Calculations on KSbO3-type Bi3Os3O11 with r2SCAN meta-GGA yield a volumetric mass density of 11.15 g/cm^3, an energy relative to competing phases of -11 meV per atom, an E_coh of 4.90 eV per atom and an electronic density of states at the Fermi level N(E_F) of 0.22 per eV per atom. With r2SCAN+rVV10, we obtain for BiInGe2Te6 in R3 a volumetric mass density of 6.26 g/cm^3, an energy relative to competing phases of -3 meV per atom and an E_coh of 3.06 eV per atom. With r2SCAN meta-GGA, we obtain for LiZrPtIn in #216 a volumetric mass density of 9.83 g/cm^3 and an energy relative to competing phases of -73 meV per atom. With r2SCAN meta-GGA, we obtain for In2O3 in P21/c (no spin) a volumetric mass density of 7.01 g/cm^3 and an E_coh of 4.45 eV per atom. Measurements on In2O3 (Ia-3) find a cohesive energy of 4.49 eV per atom. Measurements on In2O3 (bcc, Ia-3) find a density of 7.18 g/cm³. Calculations on NiZnAs in #216 with r2SCAN meta-GGA yield a volumetric mass density of 7.47 g/cm^3, an energy relative to competing phases of 8 meV per atom, an E_coh of 3.25 eV per atom and an electronic density of states at the Fermi level N(E_F) of 0.45 per eV per atom. With r2SCAN meta-GGA, we obtain for Sc4SbSeBr4 in #156 a volumetric mass density of 4.37 g/cm^3, an energy relative to competing phases of 26 meV per atom, an E_coh of 4.30 eV per atom and an electronic density of states at the Fermi level N(E_F) of 0.38 per eV per atom. Calculations on Sr3Ni2Ge2H3F in Imm2 with r2SCAN meta-GGA yield a volumetric mass density of 4.77 g/cm^3, an E_coh of 3.83 eV per atom and an electronic density of states at the Fermi level N(E_F) of 0.203 per eV per atom. With r2SCAN+rVV10, we obtain for Cs2PtSe16 in P-4b2 a volumetric mass density of 5.08 g/cm^3, an energy relative to competing phases of 4 meV per atom and an E_coh of 3.03 eV per atom.